Simulation summary

Zr₆Ag₃Al₂In (space group Cmmm, #65) by r2SCAN => mean interatomic distance between indium and its 12 nearest neighbouring atoms 3.056 Å
Ti6AlIn2N3 (space group C2/m) by r2SCAN => mean interatomic distance between indium and its 12 nearest neighbouring atoms 2.988 Å, mean interatomic distance between aluminum and its 12 nearest neighbouring atoms 2.982 Å